aqueous cleavage of the Si-Si bond of SiF3-SiH2BH3⁻ (a cluster model of boron-doped silicon) by F⁻, 3 further explicit waters, etchant at 1 mol/L, associative path by ωB97M-V/SMD//B3LYP-D4 (remark: this method missed its lab check; no saddle was found, so a constrained structure stands in for it; in ωB97M-V/SMD it lies below a neighboring minimum, so is no barrier from that side; continuum solvation is poor at so high a charge) -> Gibbs energy of the first transition state relative to the separated reactants (Si-F forms, 25 °C) 39.3 kJ/mol
attack of HF2⁻(aq) that breaks the Zr–O bond of Zr(OH)3-OSi(OH)3 (a cluster representing zirconium silicate), 3 further explicit waters, etchant at 1 mol/L, a path on which the metal first binds the new group by r2SCAN-D4/SMD//B3LYP-D4 (remark: this method missed its lab check; includes the metal's uptake of water; the metal may hold too few waters; forms with a further bridge, which can be much lower, were left out) -> Gibbs energy of the first transition state relative to the separated reactants (Zr-F forms, 25 °C) -31.0 kJ/mol